Formula	Space group	Case	Method	Result
cadmium indium selenide (CdIn$_{2}$Se$_{4}$)	P$\bar{3}$m1	(0001) face	r²SCAN+rVV10	IP 4.8 eV
Bi$_{3}$Pd$_{2}$Sr$_{3}$	Cmcm	-	r²SCAN+rVV10	elastic shear modulus 28 GPa; Young modulus 72 GPa
LaCN$_{2}$F	Cmcm	-	r²SCAN+rVV10	magnetization M 0.0 μ_B/atom
GaCuTeS	Cc	-	r²SCAN	κ$_{lat}$ along the a axis at 300 K from the phonon Boltzmann equation in r2SCAN 8.01 W/m·K; b-axis κ$_{l}$ at T = 300 K obtained by solving the BTE with the r²SCAN functional 7.06 W/m·K; r2SCAN BTE lattice thermal conductivity along c at 300 K 8.65 W/m·K; MFP below which phonons contribute 50% of κ$_{lat}$ at 300 K (r²SCAN, BTE) 149.5 nm; r2SCAN-BTE orientationally averaged lattice thermal conductivity at 300 K in the isotopically pure limit 8.12 W/m·K; four-phonon contribution to the total scattering rate of heat-carrying phonons at 300 K (BTE, r2SCAN) 11.7 %
Al$_{6}$Mg$_{4}$O$_{13}$	I$\bar{4}$3m	-	r²SCAN+rVV10	magnetization M 0.0 μ_B/atom
SnCa$_{6}$O$_{8}$	Fm$\bar{3}$m	(311) face	r²SCAN	γ$_{surf}$ 1.4 J/m2
Bi$_{4}$Ba$_{3}$O$_{12}$	Im$\bar{3}$m	-	r²SCAN	formation enthalpy -1.7 eV atom⁻¹
Hg$_{7}$MgO$_{8}$	P3m1	(10$\bar{1}$0) face	r²SCAN	γ$_{surf}$ 0.3 J/m2
potassium tetraperoxotantalate (K$_{3}$Ta(O$_{2}$)$_{4}$)	I$\bar{4}$2m	-	HSE	calculated smallest valence-to-conduction band separation at the same k-point 5.60 eV
nickel monosilicide (NiSi)	Pmmn	-	r²SCAN	minimum eigenvalue of the electron-phonon resistivity tensor ρ$_{e}$-ph at 300 K 7.14 μΩ-cm
AlZnTa	Amm2	-	Meep, on r²SCAN	extinction ratio of the wire grid at 365 nm 31.6 dB; 365 nm transmittance as a wire-grid polarizer 65 %
orthoferrite TmFeO$_{3}$	-	-	r²SCAN+U+rVV10	compression modulus 206 GPa
CuCsO$_{2}$	Cmcm	-	HSE	calculated VBM–CBM gap 3.1 eV
Li5Mg2Ag5	C2/m	(20-1) surface	r²SCAN	work function Φ 3.1 eV
Ga$_{2}$Ca$_{2}$SeS$_{4}$	P$\bar{3}$m1	temperature: 300, mass of: Ga, mass: 114.8	Boltzmann equation in r²SCAN+rVV10, with Ga's mass set to 114.8	coherence fraction κ$_{C}$/(κ$_{P}$ + κ$_{C}$) at 300 K from r2SCAN BTE calculations with one element's mass modified 2.26 %; four-phonon contribution to the total scattering rate of heat-carrying phonons at 300 K with one element's mass modified (BTE, r2SCAN) 7.4 %; phonon MFP at 50% κ$_{L}$ accumulation at 300 K from the r2SCAN BTE with the atomic mass of one element modified 41.7 nm; lattice thermal conductivity along the a axis at 300 K from the Boltzmann transport equation in r2SCAN with the atomic mass of one element changed 9.97 W/m·K; κ$_{L}$ along b at 300 K (r2SCAN, phonon BTE, modified mass for one element) 9.97 W/m·K; r²SCAN Boltzmann transport lattice thermal conductivity κ$_{lat}$ along c at 300 K with an artificial mass for one element 1.48 W/m·K
OsCa$_{2}$NaO$_{6}$	P2$_{1}$/c	-	r²SCAN	compression modulus 93 GPa